Computed values

Within HSE06 on r2SCAN geometries, interstitial Zn at the Lomer edge dislocation in Si (Fd-3m) (Burgers vector 1/2⟨110⟩, line along ⟨110⟩, glide plane (001), core structure: 5/7 ring, one defect per 15.4 Å of line) (remark: the same calculation in r2SCAN missed its lab check; the crystal between the cell's cores is strongly sheared) is found to have a segregation energy to the dislocation with E_F at VBM + 0.23 eV, sign chosen so that positive means attraction of 0.86 eV and a segregation energy to the dislocation with E_F at VBM + 0.93 eV, sign chosen so that positive means attraction of 1.48 eV.